First-principles data

PtSeTe (P21/m)
functional: HSE
average DOS within approximately ±0.2 eV of the Fermi level: 0.242 states/eV per atom